DFT results

| Compound | Symmetry | Functional | Bulk modulus B0 [GPa] |
|---|---|---|---|
| Ga2Cu2TeS3 | C2, No. 5 | r2SCAN+rVV10 | 79 |
| SnIn4Co2Zr4 | P2/m, No. 10 | r2SCAN | 101 |